Cu5InSi2Se8 [P1] was studied in r²SCANh, where its computed E_gap equals 0.44 eV.
Within DD-RSH-CAM with spin-orbit coupling, Cu₄PSe₄I [I-4] is found to have a computed E_gap of 1.30 eV.